DFT-PBE run on Sn2GeAs4 (P21/m) finished: volume = 31.6 Å³/atom
DFT-PBEsol run on MnBaS3 (No. 194) finished: density = 4.610 g cm⁻³, ⟨d_NN⟩ = 2.508 angstrom, unit-cell edge length a = 6.568 angstrom, lattice parameter c = 5.562 angstrom, average of the 6 shortest interatomic distances from the Mn site = 2.314 angstrom